rev-vdW-DF2 gives the rearrangement of surface-bound C6 from its cyclic to its open-chain isomer on the Ru (10-15) facet (chain-C6: a chain of bare carbon atoms, ring-C6: a ring of bare carbon atoms) (remark: this method missed its lab check) an activation barrier from the adsorbed reactant of 0.40 eV.
RPBE//rev-vdW-DF2 gives MoO(H2O)(NH2)_ads → MoO(NH2)_ads + H2O_ads on Mo2N(001) (β phase, Mo/N surface termination) (remark: the saddle is mainly another motion than the bond's breaking) an activation barrier from the adsorbed reactant of 0.32 eV.
optB88-vdW//rev-vdW-DF2 gives the reaction Hf(HN(CH3)2)N* → HfN* + HN(CH3)2* on Hf/N-terminated HfN(100) (remark: the same calculation in rev-vdW-DF2 missed its lab check; the program warned about an electronic state) an activation barrier from the adsorbed reactant of 0.73 eV.
optB88-vdW//rev-vdW-DF2 gives the elementary step SiCl2N(C(CH3)(NCH3))(CH3)* → SiCl2* + Me-amd* over Ni-terminated δ-Ni2Si(100) in the b < a < c setting (Me-amd: N,N'-dimethylacetamidinate) (remark: the same calculation in rev-vdW-DF2 missed its lab check) an activation barrier from the adsorbed reactant of 0.41 eV.
optB88-vdW//rev-vdW-DF2 predicts that the reaction N2* → 2 N* on Al/Ni-terminated NiAl(110) (remark: the same calculation in rev-vdW-DF2 missed its lab check) has an activation barrier from the adsorbed reactant of 1.87 eV and an energy of the transition state relative to the gas-phase reactant of 1.72 eV.
optB88-vdW//rev-vdW-DF2 gives the elementary step CCHCHCO* + * → CCCHCO* + H* on W(110) (remark: the same calculation in rev-vdW-DF2 missed its lab check) an activation barrier from the adsorbed reactant of 1.26 eV.
rev-vdW-DF2 gives SiClCH3* → CH3* + SiCl* on Si-terminated Mo3Si(110) (remark: this method missed its lab check) an activation barrier from the adsorbed reactant of 1.24 eV.
rev-vdW-DF2 predicts that the reaction CH3CO* → CH3* + CO* on Ir(211) (remark: this method missed its lab check) has an activation barrier from the adsorbed reactant of 0.90 eV.
RPBE//rev-vdW-DF2 gives the reaction Ir(Me-amd)* → Ir* + Me-amd* on Si-terminated IrSi(011) (axes b < a < c) (Me-amd: N,N'-dimethylacetamidinate) an activation barrier from the adsorbed reactant of 0.98 eV.
rev-vdW-DF2 gives *SiBr3N(CH3)2 → *SiBr2N(CH3)2 + *Br on t-WSi2(112) (tetragonal phase, Si-terminated) (remark: this method missed its lab check) an activation barrier from the adsorbed reactant of 0.54 eV and an energy of the transition state relative to the gas-phase reactant of -0.50 eV.
optB88-vdW//rev-vdW-DF2 gives the reaction SiI3* → SiI2* + I* on Cu(111) (remark: the same calculation in rev-vdW-DF2 missed its lab check; the path may rise further; only an estimate, as no saddle converged; further bonds break past the saddle) an activation barrier from the adsorbed reactant of 0.00 eV.
r²SCAN+rVV10//rev-vdW-DF2 gives the reaction AlH(N(CH3)2)2* → Al(N(CH3)2)2* + H* on Al/Co-terminated CoAl(110) (remark: the same calculation in rev-vdW-DF2 missed its lab check; the slab's lower magnetic state isn't used) an activation barrier from the adsorbed reactant of 0.12 eV and an energy of the transition state relative to the gas-phase reactant of -3.49 eV.
rev-vdW-DF2 gives surface decomposition of AlH3* to AlH2* + H* on the Al termination of θ-CuAl2(001) (remark: this method missed its lab check; the saddle is mainly another motion than the bond's breaking) an activation barrier from the adsorbed reactant of 0.44 eV and an energy of the transition state relative to the gas-phase reactant of -1.53 eV.
rev-vdW-DF2 predicts that the elementary step CH3C(O)O* + * → CH2C(O)O* + H* on Mo(321) (remark: this method missed its lab check) has an activation barrier from the adsorbed reactant of 0.83 eV.
rev-vdW-DF2 predicts that the reaction cyclo[C(CH2)CHCHCHCH]* → cyclo[C(CH2)CCHCHCH]* + H* on Sc/Si-terminated ScSi(010) (axes c < a < b) (remark: this method missed its lab check) has an activation barrier from the adsorbed reactant of 1.55 eV and an energy of the transition state relative to the gas-phase reactant of -1.57 eV.
optB88-vdW//rev-vdW-DF2 gives the dissociation step Co(CO)(NO)(ad) → Co(NO)(ad) + CO(ad) on Co/Si-terminated CoSi(100) precovered with 15.4 × 10¹⁴ Si atoms/cm² (1.17 nm² cell) (remark: the same calculation in rev-vdW-DF2 missed its lab check on clean surfaces' barriers; the surface itself rearranges; the layer rearranges into a higher form than its reference, and a lower one may exist) an activation barrier from the adsorbed reactant of 1.30 eV.